amorphous SiO2 with 4.1 OH per nm², reaction O-H* + RuO4 → O-RuO3(OH)* at a full inhibitor layer of 1,3-dimethylimidazol-2-ylidene (bound by IMe + H* → C5H9N2*; 0.7 per nm²), 1.45 nm² cell by rev-vdW-DF2//r2SCAN+rVV10 (remark: not checked against measurements; one patch of a glass that a learned potential made; the slab has a lower form) => transition-state energy referenced to the reactants at infinite separation 0.87 eV, activation energy from the adsorbed state 1.39 eV, shift of the transition-state energy by the inhibitor, inhibited less uninhibited surface, each at its best site 0.16 eV, reaction energy with the products still adsorbed, referenced to the separated reactants 0.58 eV
W(110) (clean surface), reaction Si(nBu)(OH)3 → Si(nBu)(OH)2* + OH* (Si(nBu)(OH)3 = butyltrihydroxysilane), A = 1.13 nm² per cell by r2SCAN+rVV10 (remark: this method missed its lab check on barriers) => transition-state energy referenced to the reactants at infinite separation -2.02 eV